SiO2/4H-SiC (polar faces, model 2), mean line of the regular Si atoms inside the amorphous SiO2 in a stack by PBEsol on HSE06 geometries (remark: one small model of the interface; the frozen core made Si's shifts 12% too large in test molecules) => spread (standard deviation) of initial-state 2p core-level shifts among silicon atoms 0.21 eV
gas-phase reaction Si(NMe2)(OMe)3 → Si(OMe)3 + NMe2 by a collision-limit estimate on PBE0-D3(BJ) (remark: not checked against measurements) => upper-limit estimate of log10(k∞ / s⁻¹) at T = 200 °C -24.8, upper-limit estimate of log10(k∞ / s⁻¹) at T = 300 °C -17.0, upper-limit estimate of log10(k∞ / s⁻¹) at T = 400 °C -11.6
dried amorphous SiO2, with strained, exposed Si and 1.4 free OH per nm², reaction [C4H9S]* + HfCl4 → Cl* + [C4H9S]HfCl3 at a full inhibitor layer of butanethiol (bound by BuSH → C4H9S* + H*; 0.7 per nm²), 1.45 nm² cell by r2SCAN+rVV10 (remark: not checked against measurements; one patch of a glass that a learned potential made; the slab has a lower form) => apparent barrier (transition state vs. separated reactants) 0.55 eV, barrier height measured from the adsorbed state 1.60 eV, ΔEr for forming the adsorbed products from the non-interacting reactants -0.16 eV, overall reaction energy, separated reactants to separated products 0.67 eV
5-layer stack of BN in Ab Bc Ab Ca Ab stacking, stacking sequence read from the bottom up, capital letters denote anions by r2SCAN+rVV10 (remark: not checked against measurements) => difference in mean electrostatic potential at the atomic sites (layer 2 minus layer 1, counted from the bottom) 139.0 mV, interlayer charge transfer (electrons moving from layer 1 up to layer 2) -3.29 ×10¹² cm⁻², difference in mean electrostatic potential at the atomic sites (layer 3 minus layer 2, counted from the bottom) -118.4 mV, interlayer charge transfer (electrons moving from layer 2 up to layer 3) 3.22 ×10¹² cm⁻², difference in mean electrostatic potential at the atomic sites (layer 4 minus layer 3, counted from the bottom) -122.6 mV, interlayer charge transfer (electrons moving from layer 3 up to layer 4) 3.26 ×10¹² cm⁻²
the gas-phase dissociative electron attachment e⁻ + RhCl(NH2) → RhCl⁻ + NH2 by ωB97M-V//ωB97X-D3(BJ) (remark: not checked against measurements; a ground state's spin is unsure; spin-contaminated) => thermochemical onset at 0 K 0.86 eV
gaseous YCl2(SH), name: dichloro(sulfanyl)yttrium by CCSD(T)//ωB97X-D3(BJ) (remark: not checked against measurements) => vertical ionization energy 10.09 eV, ionization energy (adiabatic) 9.46 eV, EA_vert 1.30 eV, electron affinity E(optimized neutral) − E(optimized anion) 1.46 eV, vertical detachment energy of the anion 1.60 eV
wurtzite CdS, Co_{Cd} center by r2SCAN+rVV10 with HSE06 band edges (remark: such peaks were too low in GaN; this method missed its lab check on levels) => emission maximum assuming radiative electron capture by a center of charge +1 1.74 eV
t-phase HfO2 (space group P42/nmc) with 6.25 cation% Te, σ = 0, single SQS configuration, Hf30Te2O64 by r2SCAN+rVV10 (remark: not checked against measurements; the tetragonal cell is distorted, and is tetragonal only on average) => smallest of the three pseudocubic lattice parameters 5.080 Å, middle pseudocubic lattice parameter 5.088 Å, largest pseudocubic lattice parameter 5.199 Å
MoNBr3(a) + H(a) → MoNBr2(a) + HBr(a) step on a β-Mo2N(001) slab with both Mo and N in the terminating layer by optB88-vdW//rev-vdW-DF2 (remark: this method puts whole depositions too far uphill) => energy of reaction with all species adsorbed separately 2.11 eV
gas-phase oxidative addition CoCp(CO) + H2 → CoH2Cp(CO) by ωB97M-V//ωB97X-D3(BJ) (remark: this method missed its lab check on transition metals' reaction enthalpies) => ΔH_rxn at 298 K -18.3 kJ mol⁻¹, Gibbs free energy change for the reaction at 100 °C and 1 bar 33.4 kJ mol⁻¹, Gibbs free energy change for the reaction at 200 °C and 1 bar 47.6 kJ mol⁻¹, Gibbs free energy change for the reaction at 300 °C and 1 bar 62.0 kJ mol⁻¹, Gibbs free energy change for the reaction at 400 °C and 1 bar 76.4 kJ mol⁻¹
anatase (TiO2), Ru_{i} center by G0W0 from r2SCAN + r2SCAN relaxation energies (remark: a lower state may be missing; less sure for a partly filled d or f shell; the host's gap is unsure; not converged with the cell's size; not checked against measurements) => (+3/+2) charge transition level above the VBM 2.30 eV
Mn–Ni pair (neutral atoms, isolated), lowest electronic state found, relative to the separated-atom limit by scalar-relativistic ωB97M-V (remark: not checked against measurements) => interaction energy ΔE_int at 0.6 Å 583.5 eV, interaction energy ΔE_int at 0.7 Å 321.5 eV, interaction energy ΔE_int at 0.8 Å 187.2 eV, interaction energy ΔE_int at 0.9 Å 111.2 eV, interaction energy ΔE_int at 1 Å 66.38 eV, interaction energy ΔE_int at 1.1 Å 40.13 eV
amorphous In-Ga-Zn-O (In:Ga:Zn = 2:1:1), O atom (bonded to 4 In at 2.10 to 2.28 Å), pristine structure from quench run 4 by LAK on r2SCAN geometries (remark: such values missed their lab check; a learned potential made the glass) => NQCC C_Q for ¹⁷O 3.48 MHz
an isolated pair of neutral Mn and Co atoms, lowest electronic state found, spin-unrestricted by scalar-relativistic r2SCAN => net number of unpaired electrons at 0.25 Å 4, net number of unpaired electrons at 0.3 Å 2, net number of unpaired electrons at 0.35 Å 2, net number of unpaired electrons at 0.4 Å 2, net number of unpaired electrons at 0.45 Å 0.00, net number of unpaired electrons at 0.5 Å 0.00
scandium aluminum nitride ScAl7N8 (space group Cm), Si_{i} center, chemically ordered alloy, elemental reservoirs (Δμi = 0 for all species) by rev-vdW-DF2 with HSE06 band edges (remark: a lower state may be missing; an unsure finite-size correction; not checked against measurements) => formation energy ΔEf with the Fermi level at the center of the bandgap 5.63 eV, most stable charge state with the Fermi level at midgap 2 e
gaseous SiPhCl3, name: trichloro(phenyl)silane by ωB97M-V without VV10//ωB97X-D3(BJ) => dipole moment 2.64 D
an isolated pair of neutral Li and B atoms, lowest electronic state found, classical scattering by the repulsive part of the potential, by centre-of-mass energy by scalar-relativistic PBE0 (remark: not checked against measurements) => momentum-transfer cross section at 100 eV 0.727 Å², momentum-transfer cross section at 300 eV 0.302 Å², momentum-transfer cross section at 1000 eV 0.0865 Å², momentum-transfer cross section at 3000 eV 0.0209 Å²
near-interface oxygen vacancy in a-SiO2/a-InGaZnO4, distance to interface 1 = 3.2 Å, in a-SiO2, Si coordination number 2, EF − E_VBM(a-InGaZnO4) = 0, μ from the O2 molecule by HSE06 hybrid DFT (remark: one site in one model; includes a wider rearrangement of the stack; not converged with the cell's size; not checked against measurements) => formation energy (q = +2) -0.67 eV
amorphous indium-gallium oxide (1:5 In:Ga), O atom (bonded to 1 In and 3 Ga; 2.71 Å from the defect) at an O vacancy (charge +2; the missing O was bonded to 3 Ga; nearest metals Ga at 2.0 Å, Ga at 2.1 Å, Ga at 2.5 Å, In at 3.0 Å and Ga at 3.3 Å) by HSE06 on r2SCAN geometries (remark: such values missed their lab check; a learned potential made the glass) => NQCC C_Q for ¹⁷O -1.67 MHz
rhodium thermal ALD on Rh(111), precursor Rh(CH2CHCH2)3, second reactant NH3, third reactant H2, doses: 10 Pa for 2 s then 100 Pa for 10 s then 100 Pa for 10 s, with 5 s purges by a mean-field microkinetic model on rev-vdW-DF2 (worse than guessing on published processes) (remark: this model missed its lab check; the model has no sink for the precursor's carbon, so any that stays limits growth; the precursor may go on decomposing, so the real window may end far lower; the film may be impure; the window has gaps) => onset temperature of the ALD window in a scan from 50 to 400 °C 50 °C
surface reaction Al(C2H5)3I_ads → Al(C2H5)3_ads + I_ads on Al3Sc(111), Al/Sc termination by harmonic transition-state theory on rev-vdW-DF2 (remark: this method missed its lab check on barriers) => decadic logarithm of the forward rate coefficient in s⁻¹ at 200 °C 11.0, decadic logarithm of the forward rate coefficient in s⁻¹ at 300 °C 11.2, decadic logarithm of the forward rate coefficient in s⁻¹ at 400 °C 11.3, log10(k_rev/s⁻¹) at 300 °C, per site at unit coverages 7.8
clean Si(111)-2×2 with adatoms, band of the Si-H stretch of SiH bonded to four Si (one mode per cell) at the reacting site after the step BH3(g) → BH2* + H* (at an adatom and the nearest rest atom (bare Si and bare Si)), 1.5 nm² surface cell by r2SCAN+rVV10 (remark: the product may have lower forms) => mean bond length ⟨r⟩ of the stretching bonds 1.497 Å, Cartesian harmonic force constant k coupling the two atoms along their bond 15.9 eV/Å²
(41-53) twin boundary in hcp ruthenium by RPBE (remark: not checked against measurements) => separation work 3.85 J m⁻²
CNH2* -> CNH* + H* on PtSi(011) with Si termination, in the b < a < c setting by optB88-vdW//rev-vdW-DF2 (remark: not checked against measurements; the surface itself rearranges) => energy of reaction with all species adsorbed separately 0.03 eV
aluminum nitride AlN, Cl_{i} center, defects of charge +1, no scattering by free electrons or holes, mean over crystal directions by r2SCAN + T-matrix and Boltzmann transport (remark: this method missed its lab check on dopants that give free carriers; the defect's scattering is probably a little low) => critical defect concentration for a 10% drop in κL at 300 K 3.9e+18 cm^-3, critical defect concentration for a 50% drop in κL at 300 K 5.7e+19 cm^-3
AuAl (space group P21/m), (100) top surface, current in that plane and perpendicular to [010], single crystal with fully diffuse surfaces by r2SCAN + a Boltzmann size-effect model (remark: not checked against measurements; its bulk resistivity comes from a calculation that missed its lab check) => 295 K resistivity of a square nanowire, 5 nm × 5 nm cross-section 19.8 uOhm cm, 295 K resistivity of a square nanowire, 10 nm × 10 nm cross-section 13.8 uOhm cm, 295 K resistivity of a square nanowire, 20 nm × 20 nm cross-section 10.8 uOhm cm
gas-phase dissociative ionization e⁻ + AsCl2(OtBu) → AsCl2 + OtBu⁺ (rearranged) + 2 e⁻ by ωB97M-V//ωB97X-D3(BJ) (remark: not checked against measurements) => thermochemical onset at 0 K 8.94 eV
aqueous-phase reaction [Sn(H2O)5]²⁺ + C3H4N2 → [Sn(C3H4N2)(H2O)3]²⁺ + 2 H2O, ligand, in any protonation state: imidazole by ωB97M-V/C-PCM//B3LYP-D4 with no outer waters (remark: the same calculation in ωB97M-V/SMD missed its lab check) => log₁₀ K_bind (25 °C) 6.0
layered hexagonal GaN alloyed with Lu (8.33% of the cation sublattice), flat layers imposed, on a wurtzite-phase (0001) template at -3% epitaxial strain, single quasirandom Ga44Lu4N48 supercell by DFT (PBEsol) (remark: not checked against measurements) => energy referenced to the wurtzite film 597.3 meV per formula unit
magnesium oxide MgO, substitutional vanadium impurity at the Mg site, uncharged, 3 unpaired e⁻ by r2SCAN meta-GGA => V displacement from the ideal lattice site 0.00 Å
pseudomorphic Ta overlayer on Rh(110) by RPBE (remark: the same calculation in r2SCAN+rVV10 missed its lab check on wetting) => energy cost per film atom of growing monolayer 1 from strain-free bulk metal (negative when wetting is favoured) -0.39 eV, per-atom energy of added monolayer 2 with the unstrained bulk metal as zero 0.35 eV, per-atom energy of added monolayer 3 with the unstrained bulk metal as zero 0.17 eV, surface energy change Δγ at 1 ML, with the film metal referenced to its bulk -0.60 J m⁻², Eb per atom at 1 ML vs. free atoms (positive = bound) 7.87 eV, energy per atom to bury the first monolayer beneath the top substrate layer -1.06 eV
4H-SiC, Ca_{Si} center, Wyckoff 2a site, 4-fold coordinated by C, mean neighbour distance 1.88 Å by r2SCAN meta-GGA => nearest-neighbour distance dNN of Ca (neighbour: C), charge +1 2.25 Å, Δr(Ca) from the lattice site, q = +1 0.11 Å, nearest-neighbour distance dNN of Ca (neighbour: C), charge 0 2.23 Å, Δr(Ca) from the lattice site, q = 0 0.20 Å, nearest-neighbour distance dNN of Ca (neighbour: C), charge -1 2.23 Å, Δr(Ca) from the lattice site, q = -1 0.17 Å